{"compound": "acetylacetone (enol) adsorbed on Ir(111), with a quarter layer of O in fcc hollows (2×2)", "system": "adsorbed as the whole molecule, 0.98 per square nanometre", "method": "r²SCAN+rVV10", "remark": "a bond of the surface opens", "shortest bond from adsorbate C to surface Ir [Å]": 2.16, "shortest bond from adsorbate O to surface Ir [Å]": 2.13, "shortest bond from adsorbate C to surface O [Å]": 1.35, "largest change in d(C–O) from the free to the adsorbed molecule [Å]": 0.202, "maximum change in C–C bond length upon adsorption [Å]": 0.162, "largest change in d(O–H) from the free to the adsorbed molecule [Å]": -0.023}